DFT results

transition-state theory on rev-vdW-DF2//r2SCAN+rVV10 run on a-HfO2 with an OH site density of 6.7 sites/nm², reaction O-H* + HfCl4 → O-HfCl3* + HCl at a full inhibitor layer of benzoic acid (bound by PhCOOH + OH* → C7H5O2* + H2O; 5.0 per nm²), less one molecule per cell,, 10 Pa gas pressure, 1.19 nm² cell (remark: not checked against measurements; a higher saddle may lie on the way; a surface atom is drawn up, over an unknown barrier; an unconfirmed saddle; one patch of a glass that a learned potential made; the inhibitors move aside, over an unknown barrier; with estimated vibrations) finished: Arrhenius activation energy referenced to the adsorbed state at 250 °C = 0.83 eV, log10(k/s⁻¹) from the adsorbed state at 250 °C = 4.2, lg of the reactive collision probability at the surface at 250 °C = -9.5
ωB97M-V//r2SCAN+rVV10 run on dried amorphous SiO2, with strained, exposed Si and 1.4 free OH per nm², methoxo(methyl)bis(methylcyclopentadienyl)hafnium adsorbed, 1.45 nm² cell (remark: not checked against measurements; one patch of a glass that a learned potential made; the slab has a lower form) finished: molecular ΔE_ads (negative for binding) = -2.40 eV
rev-vdW-DF2//r2SCAN+rVV10 run on clean TiN(100) surface, reaction C4H10N* + H2 → BuNH2 + H* at a full inhibitor layer of butylamine (bound by BuNH2 → C4H10N* + ½ H2; 5.6 per nm²), 1.78 nm² periodic slab model (remark: r2SCAN+rVV10 missed its lab check on layers' densities and losses) finished: activation barrier relative to the adsorbed state = 0.27 eV, TS energy relative to separated reactants = 0.22 eV, adsorbed-product state energy with respect to the isolated reactants = -0.32 eV, ΔE, separated reactants → separated products = 1.39 eV, reaction energy from the separated reactants to the separated products, with the surface annealed = 1.06 eV, desorption energy of the gaseous by-product = 1.71 eV
r2SCAN+rVV10 run on W (110), bare, reaction AlMe2(OiPr) → AlC4H10O* + CH3* (AlMe2(OiPr) = isopropoxodimethylaluminium) at a full inhibitor layer of butanethiol (bound by BuSH → C4H9S* + ½ H2; 6.1 per nm²), less one molecule per cell,, 1.48 nm² periodic slab model (remark: the inhibitors move aside, over an unknown barrier; the reference layer relaxed to a lower form) finished: Bader charge on the reacting W atom in the transition state = 0.07 e, Bader charge on the reacting Al atom in the transition state = 2.01 e, Bader charge on the reacting C atom in the transition state = -0.52 e
transition-state theory on rev-vdW-DF2//r2SCAN+rVV10 run on Cu (100), bare, reaction Ru(EtCp)2 → C14H17Ru* + H* (by C-H scission; Ru(EtCp)2 = bis(ethylcyclopentadienyl)ruthenium) at a full inhibitor layer of (dimethylamino)trimethylsilane (bound by SiMe3(NMe2) → SiC5H14N* + ½ H2; 2.0 per nm²), 10 Pa gas pressure, 1.01 nm² cell (remark: not checked against measurements; crowded by its periodic images; with estimated vibrations) finished: Arrhenius activation energy referenced to the adsorbed state at 250 °C = 1.97 eV, log10(k/s⁻¹) from the adsorbed state at 250 °C = -5.3
transition-state theory on rev-vdW-DF2//r2SCAN+rVV10 run on Ru (0001), bare, reaction C11H19O2* + H2 → Hthd + H* at a full inhibitor layer of 2,2,6,6-tetramethyl-3,5-heptanedione (enol) (bound by Hthd → C11H19O2* + ½ H2; 1.9 per nm²), 10 Pa gas pressure, 1.57 nm² cell (remark: r2SCAN+rVV10 missed its lab check on layers' densities and losses; a barrierless path may exist) finished: Arrhenius activation energy referenced to the adsorbed state at 250 °C = 0.40 eV, log10(k/s⁻¹) from the adsorbed state at 250 °C = 7.8, log10 k_r (reverse reaction, k_r in s⁻¹) at 250 °C = 6.8, lg of the reactive collision probability at the surface at 250 °C = -3.4